Calculated properties

compound & space group & system & theory & calculated band gap [eV] \\
\hline
(100)-oriented Al$_5$P$_3$As$_2$ surface & Imm2 & 7.9 Å film & rSCAN & 1.61 \\